DFT results

amorphous HfO₂ with 6.7 OH/nm², HfCl4 adsorbed on a full inhibitor layer of 1,2-ethanedithiol (bound by ethanedithiol + OH* → C2H5S2* + H2O; 3.3 per nm²), 1.19 nm² cell | transition-state theory on rev-vdW-DF2//r2SCAN+rVV10 (remark: not checked against measurements; one patch of a glass that a learned potential made; with estimated vibrations) | Arrhenius E_des for intact molecular desorption at 250 °C 0.98 eV | common logarithm of k_des in s⁻¹ for the molecularly adsorbed species leaving intact at 150 °C 6.5 | common logarithm of k_des in s⁻¹ for the molecularly adsorbed species leaving intact at 250 °C 8.8 | common logarithm of k_des in s⁻¹ for the molecularly adsorbed species leaving intact at 350 °C 10.3